1. HfTi3Sb2 (I4mm): DFT-r2SCAN enthalpy of formation -0.5 eV atom⁻¹
2. Zr(HPO3)2 (P-3m1): the RPA on parting layers (on PBEsol's orbitals, with r²SCAN+D4's spacing and relaxation) RPA exfoliation energy 11.3 meV/Å^2
3. W5Si3 (I4/mcm), (101) surface: r²SCAN+rVV10 specific surface energy 2.6 J/m^2
4. Ga8SnGeSb4Te2 (No. 111): r²SCAN+rVV10 ρ 5.50 g/cm^3, energy relative to competing phases 16 meV/atom, cohesive energy of the solid 3.19 eV atom⁻¹
5. Ta-Ni-Rh compound Ta2NiRh5 (No. 55): DFT-r2SCAN rms electron velocity at the Fermi level 3.56 10⁵ m/s, plasma frequency along the a axis 3.98 eV, ωp,b 3.76 eV, c-axis plasma energy ħω_p 3.85 eV
6. Mg-Rh-In compound Mg3RhIn (No. 63), (1 7 0) slab: DFT-r2SCAN vacuum work function 3.7 eV
7. Zn4Cr3Ti(P2O7)4 (No. 1): r²SCAN+U atomic volume 11 A^3/atom
8. orthorhombic perovskite LaGaO3: a search for hops corrected in HSE06 (with a learned potential, which alone relaxed some or all structures) hydrogen interstitial migration energy along the most favorable pathway (HSE06) 0.36 eV